rev-vdW-DF2 predicts that BaIr2As2 (I4/mmm) has a formation energy of -0.63 eV/atom.
DFT (PBEsol) gives Mo2WMn6Pt3 (C2/m) a formation energy of -0.13 eV/atom.
SevenNet-l3i5 (machine-learned potential) predicts that K5AuO2S (P4/mmm) has a formation energy of -1.08 eV/atom.
HSE06 hybrid DFT gives KAu2 (Imma) a formation energy of -0.16 eV/atom.